Within PBE0, a Hf vacancy next to O-site S (V_Hf–S_O) in monoclinic hafnium oxide (No. 14) (remark: S_O–v_Hf can rearrange into a lower defect; the host may rearrange around v_Hf(-2)) is found to have an E_b for S_O^0 + V_Hf^2- → (S_O-V_Hf)^2- (> 0 is attractive) of 4.70 eV.
A sulfur divacancy (V_S–V_S) in tungstenite (tungsten disulfide) (No. 194) was studied in HSE06, where its E_b for V_S^0 + V_S^0 → (V_S-V_S)^0 (> 0 is attractive) equals 0.19 eV and its E_b for V_S^- + V_S^0 → (V_S-V_S)^- (> 0 is attractive) equals 0.29 eV.